{"formula": "gaseous SnCl4(PH3)⁻", "case": "doublet, in loosely held pieces, anion of: tetrachloro(phosphine)tin", "xc": "ωB97X-D3(BJ)", "shortest Sn–Cl interatomic distance [angstrom]": 2.385, "R_Sn–P [angstrom]": 3.852}